We ran DFT (PBEsol) on Co6PtNi in P-6m2 and found that its net magnetic moment μ is 1.4 μ_B/atom.
When Sr2TiMnO6 in P4/mmm ([110], [001] shear strain component = +4.5%) is calculated with DFT (PBE) (remark: not the ground state), the net magnetic moment μ is 0.3 μ_B/atom.
We ran LDA+U on Ba2FeTaO6 in P4/mmm (-4.5% uniaxial strain along [110]) (remark: not the ground state) and found that its net magnetic moment μ is 0.5 μ_B/atom.
We ran DFT (PBEsol) on CoTi in Pm-3m (lattice fixed to that of CoGa) and found that its net magnetic moment μ is 0.0 μ_B/atom.
When TaMnPb2Si2 in C2/m is calculated with revPBE, the net magnetic moment μ is 0.6 μ_B/atom.
We ran DFT (PBE) on Cr2PSb in P-6m2 (on the lattice of Cr2PAs) and found that its net magnetic moment μ is 0.9 μ_B/atom.
In experiments on MgMn2O4 (phase not stated), the saturation moment per atom is 0.029 μB (4.2 K, approximate). When MgMn2O4 in Fddd is calculated with SCAN, the net magnetic moment μ is 0.0 μ_B/atom.
We ran DFT (LDA) on rock-salt CrN in Fm-3m (remark: not the ground state) and found that its net magnetic moment μ is 0.9 μ_B/atom.